Simulation summary

formula, system, method, remark, result
substitutional Se on Ge or Si sites at the Ge/Si0.25Ge0.75(001) interface, at a coverage of 0.79 × 10¹⁴ atoms cm⁻², r2SCAN meta-GGA, the alloy is an ordered stand-in, segregation energy (from the interior of Si0.25Ge0.75) 0.00 eV; segregation energy (from the interior of Ge) -0.05 eV
Y3Si5(0001)/Si(111) interface with interstitial H, at a coverage of 0.65 × 10¹⁴ atoms cm⁻², r2SCAN meta-GGA, an idealized interface; this method failed its lab check, segregation energy (from the interior of Si) -2.53 eV; segregation energy (from the interior of Y3Si5) -0.59 eV; shift of the electron barrier (doped less clean) 0.00 eV
"Pt in place of Co at the interface of CoSi2(111) on Si(111), type A", 1.95×10¹⁴ per cm², HSE06 hybrid DFT, another sort of site lies lower; the contact is strongly strained; an idealized interface; the same calculation in r2SCAN failed its lab check, segregation energy (from the interior of CoSi2) 0.54 eV
B_Ge substitutional impurity at the NiGe(001)∥Ge(001) interface, at a coverage of 1.03 × 10¹⁴ atoms cm⁻², r2SCAN meta-GGA, another sort of site lies lower; the contact is strongly strained; an idealized interface; this method failed its lab check, segregation energy (from the interior of Ge) -0.42 eV; segregation energy (from the interior of NiGe) -0.82 eV; partition energy (inside NiGe less inside Ge) 0.40 eV
F_i at the C49-TiSi2(021)/Si(110) interface, at a coverage of 0.6 × 10¹⁴ atoms cm⁻², r2SCAN meta-GGA, another sort of site lies lower; the contact is strongly strained; an idealized interface; this method failed its lab check, segregation energy (from the interior of Si) -2.39 eV; segregation energy (from the interior of C49-TiSi2) -3.65 eV
tin replacing silicon at the interface between Ti5Si3(0001) and Si(111), at a coverage of 1.95 × 10¹⁴ atoms cm⁻², HSE06 hybrid DFT, another sort of site lies lower; the contact is strongly strained; a lone dopant may differ; an idealized interface; the same calculation in r2SCAN failed its lab check, segregation energy (from the interior of Si) -0.72 eV; segregation energy (from the interior of Ti5Si3) -1.03 eV; partition energy (inside Ti5Si3 less inside Si) 0.32 eV
Sc in place of Ni at the interface of NiSi(100) on Si(111), 0.65×10¹⁴ per cm², r2SCAN meta-GGA, another sort of site lies lower; the contact is strongly strained; an idealized interface; this method failed its lab check, segregation energy (from the interior of NiSi) -1.34 eV
TiC(111)/4H-SiC(000-1) contact with interfacial Sb_Si substitution, at a coverage of 0.76 × 10¹⁴ atoms cm⁻², r2SCAN meta-GGA, a nearly equal site gives another shift; an idealized interface; this method failed its lab check on Si and Ge, segregation energy (from the interior of 4H-SiC) -0.23 eV
Sb_Si substitutional impurity at the PtSi(001)∥Si(001) interface, at a coverage of 0.84 × 10¹⁴ atoms cm⁻², HSE06 hybrid DFT, the reference site may not be converged; an idealized interface; the same calculation in r2SCAN failed its lab check, segregation energy (from the interior of Si) -1.16 eV; segregation energy (from the interior of PtSi) -1.80 eV; partition energy (inside PtSi less inside Si) 0.65 eV
F as an interstitial at the interface of AlN on GaN(0001), 2.85×10¹⁴ per cm², r2SCAN meta-GGA, -, segregation energy (from the interior of GaN) -0.46 eV; segregation energy (from the interior of AlN) -0.18 eV; partition energy (inside AlN less inside GaN) -0.28 eV
bismuth substituted for arsenic at the interface of In0.25Ga0.75As grown on GaAs(001), at a coverage of 1.56 × 10¹⁴ atoms cm⁻², HSE06 hybrid DFT, -, segregation energy (from the interior of GaAs) -0.01 eV; segregation energy (from the interior of In0.25Ga0.75As) -0.02 eV; partition energy (inside In0.25Ga0.75As less inside GaAs) 0.02 eV; shift of the band offsets (In0.25Ga0.75As less GaAs) 0.00 eV
TiGe2(010)/Ge(001) interface with interstitial Cl, at a coverage of 1.24 × 10¹⁴ atoms cm⁻², r2SCAN meta-GGA, another sort of site lies lower; the contact is strongly strained; an idealized interface; this method failed its lab check, segregation energy (from the interior of Ge) -3.16 eV; segregation energy (from the interior of TiGe2) -3.71 eV; partition energy (inside TiGe2 less inside Ge) 0.55 eV
"Ge in place of Si at the interface of SiO2 on Si(111), abrupt model", 1.95×10¹⁴ per cm², HSE06 hybrid DFT, an idealized interface; this method failed its lab check, segregation energy (from the interior of Si) -0.08 eV; potential step from the dopant (rise of SiO2's bands against Si's) -0.03 eV
O interstitial at the TiN/Si interface with TiN(111) ∥ Si(111), at a coverage of 1.95 × 10¹⁴ atoms cm⁻², r2SCAN meta-GGA, another sort of site lies lower; the contact is strongly strained; a lone dopant may differ; an idealized interface; this method failed its lab check, segregation energy (from the interior of Si) -1.02 eV; segregation energy (from the interior of TiN) -6.55 eV; partition energy (inside TiN less inside Si) 5.53 eV
F interstitial at the graded Si(110)/SiO2 interface, at a coverage of 1.59 × 10¹⁴ atoms cm⁻², r2SCAN meta-GGA, another sort of site lies lower; a nearly equal site gives another shift; an idealized interface; this method failed its lab check, segregation energy (from the interior of Si) -1.70 eV; potential step from the dopant (rise of SiO2's bands against Si's) 0.23 eV
Sb_Si substitutional impurity at the NiSi(001)∥Si(001) interface, at a coverage of 1.12 × 10¹⁴ atoms cm⁻², r2SCAN meta-GGA, the contact is strongly strained; the reference site may not be converged; a lone dopant may differ; an idealized interface; this method failed its lab check, segregation energy (from the interior of Si) -1.23 eV; segregation energy (from the interior of NiSi) -1.65 eV; partition energy (inside NiSi less inside Si) 0.43 eV
Y3Si5(0001)/Si(111) interface with interstitial F, at a coverage of 0.65 × 10¹⁴ atoms cm⁻², r2SCAN meta-GGA, an idealized interface; this method failed its lab check, segregation energy (from the interior of Si) -3.52 eV; segregation energy (from the interior of Y3Si5) -1.01 eV; shift of the electron barrier (doped less clean) 0.00 eV
manganese substituted for gallium or indium at the interface between In0.5Ga0.5P and the GaAs(001) substrate, at a coverage of 1.56 × 10¹⁴ atoms cm⁻², r2SCAN meta-GGA, -, segregation energy (from the interior of GaAs) -0.20 eV; segregation energy (from the interior of In0.5Ga0.5P) -0.04 eV; partition energy (inside In0.5Ga0.5P less inside GaAs) -0.16 eV
Al in place of Si at the interface of SiO2 on 4H-SiC(0001), 1.74×10¹⁴ per cm², HSE06 hybrid DFT, an idealized interface; this method failed its lab check, segregation energy (from the interior of 4H-SiC) -0.49 eV
W dopant on the interfacial Ni site of the NiSi2(110)/Si(110) contact, at a coverage of 1.59 × 10¹⁴ atoms cm⁻², r2SCAN meta-GGA, another sort of site lies lower; a nearly equal site gives another shift; an idealized interface; this method failed its lab check, segregation energy (from the interior of NiSi2) 0.24 eV; shift of the electron barrier (doped less clean) 0.00 eV
Sb in place of Ge or Si at the interface of Si0.5Ge0.5 on Si(111), 0.65×10¹⁴ per cm², r2SCAN meta-GGA, the alloy is an ordered stand-in, segregation energy (from the interior of Si) 0.02 eV; segregation energy (from the interior of Si0.5Ge0.5) -0.05 eV
antimony replacing silicon at the interface between Ti5Si3(10-11) and Si(001), at a coverage of 1.69 × 10¹⁴ atoms cm⁻², r2SCAN meta-GGA, the contact is strongly strained; an idealized interface; this method failed its lab check, segregation energy (from the interior of Si) -0.64 eV; segregation energy (from the interior of Ti5Si3) -0.47 eV; partition energy (inside Ti5Si3 less inside Si) -0.17 eV
In in place of Si at the interface of NiSi(010) on Si(001), 1.69×10¹⁴ per cm², HSE06 hybrid DFT, an idealized interface; the same calculation in r2SCAN failed its lab check, segregation energy (from the interior of Si) -1.24 eV; segregation energy (from the interior of NiSi) -0.52 eV; partition energy (inside NiSi less inside Si) -0.72 eV; shift of the electron barrier (doped less clean) 0.09 eV
Se replacing Si at the interface between C49-TiSi2(010) and Si(001), at a coverage of 1.69 × 10¹⁴ atoms cm⁻², HSE06 hybrid DFT, the contact is strongly strained; the reference site may not be converged; a lone dopant may differ; an idealized interface; the same calculation in r2SCAN failed its lab check, segregation energy (from the interior of Si) -2.99 eV; segregation energy (from the interior of C49-TiSi2) -2.77 eV; partition energy (inside C49-TiSi2 less inside Si) -0.22 eV